Computed values

Ta3Cr3N (space group Fd-3m); DFT-r2SCAN; ΔE_f -0.41 eV per atom
rock-salt strontia; DFT-HSE06; ΔE_f -2.76 eV per atom; vs experiment: formation enthalpy -141 kcal/mol (rock salt)
rhombohedral CuIr2KS4 (space group R3m, #160); DFT-HSE06; ΔE_f -0.61 eV per atom
rhombohedral Ac2GeMgO6 (space group R-3, #148); DFT-HSE06; ΔE_f -2.94 eV per atom
tetragonal AuMg2Pt7 (space group P4/mmm, #123); DFT-r2SCAN; ΔE_f -0.48 eV per atom
orthorhombic Cl4LuNa (space group Pbcn, #60); DFT-r2SCAN; ΔE_f -2.41 eV per atom
tetragonal GeLaPt (space group I41md, #109); DFT-PBEsol; ΔE_f -1.09 eV per atom
rhombohedral AuBi4Te3 (space group R-3m, #166); r2SCAN+D4; ΔE_f -0.13 eV per atom
orthorhombic CoIr2Mo (space group Cmcm, #63); DFT-r2SCAN; ΔE_f -0.24 eV per atom
CaLaAlSiN4 (space group I-4); DFT-HSE06; ΔE_f -1.28 eV per atom
cubic P4Sc3Zr (space group Pm-3m, #221); DFT-r2SCAN; ΔE_f -1.68 eV per atom
trigonal Ca2F6Sr (space group P-3m1, #164); r2SCAN+rVV10; ΔE_f -4.28 eV per atom
rhombohedral I10TeW6 (space group R32, #155); r2SCAN+rVV10; ΔE_f -0.18 eV per atom
triclinic AsFe2NaO12S2 (space group P-1, #2); r2SCAN+rVV10; ΔE_f -1.62 eV per atom
Cs4La7Th5Ge10Se14 (space group P3m1); DFT-r2SCAN; ΔE_f -1.49 eV per atom
Sn6Ge16IrTaO48 (space group P1); r2SCANh; ΔE_f -1.78 eV per atom